With DFT-r2SCAN, we obtain for the Mössbauer signal from 119Sn nuclei in VSn2 [I4/mcm] a δ_IS (Sn, rel. to CaSnO3 or SnO2) of 2.17 mm/s, a quadrupolar splitting for Sn of 1.57 mm/s, an electric field gradient V_zz at Sn of -18.9 ×10²¹ V/m² and an EFG asymmetry (Sn) of 0.20.

With DFT-r2SCAN, we obtain for the Mössbauer signal from 119Sn nuclei in Sc4Pd3Sn [R-3m] a δ_IS (Sn, rel. to CaSnO3 or SnO2) of 1.82 mm/s, a quadrupolar splitting for Sn of 0.23 mm/s, an electric field gradient V_zz at Sn of -2.74 ×10²¹ V/m² and an EFG asymmetry (Sn) of 0.00.